{"compound": "LaMo₂Si₂C", "space_group": "P4/mmm", "method": "LAK", "remark": "doubtful: it includes the strain energy of another functional's geometry", "energy of formation [eV/atom]": -0.46}